Formula  System  Theory  Remark  Energy of the initial state relative to the neutral dangling bond alone, H2 in the gas and an electron at the conduction edge of Si0.25Ge0.75 [eV]  Energy of the transition state relative to the neutral dangling bond alone, H2 in the gas and an electron at the conduction edge of Si0.25Ge0.75 [eV]
a Ge dangling bond (backed by two Ge and one Si) near the interface of SiO2 on relaxed Si0.25Ge0.75(001)  0.5 Å into the Si0.25Ge0.75 from interface 2, total charge -1, reaction: Ge-H + H in a bond of the channel → bare Ge + H2  HSE  one path at one site in one model; the bonds that change differ from those named; this method missed its lab check  -0.76  0.37